crystal & case & theory & remark & result \\
\hline
SiH2(NHtBu)2 adsorbed on bare α-quartz SiO2(0001), closed by siloxane bridges & coverage 0.70 per nm², intact & r2SCAN+rVV10 & - & closest nonbonded contact between adsorbate H and surface O 2.32 Å \\
H2 on 4H-polytype SiC(0001) whose top Si atoms each carry one OH & coverage 1.02 per nm², intact & r2SCAN+rVV10 & an idealized termination & closest nonbonded contact between adsorbate H and surface O 2.63 Å; largest change in H–H bond distance upon adsorption 0.003 Å \\
SiMe3(NHSiMe3) adsorbed on bare α-MoO3(010) & coverage 0.77 per nm², intact & r2SCAN+rVV10 & the gap nearly closes, so it's sensitive to the cell and method & closest nonbonded contact between adsorbate H and surface O 2.54 Å \\